[DFT (r2SCAN)] glassy InGaZnO4, In atom (bonded to 4 O; 3.32 Å from the defect) at an O vacancy (charge 0; the missing O was bonded to 2 Ga and 1 Zn; nearest metals Ga at 1.6 Å, Zn at 1.6 Å, Ga at 1.7 Å, Zn at 3.1 Å and In at 3.3 Å) (remark: such values missed their lab check, which had only other elements; a learned potential made the glass): quadrupole coupling C_Q of ¹¹⁵In = 174 MHz, field-gradient asymmetry η = 0.81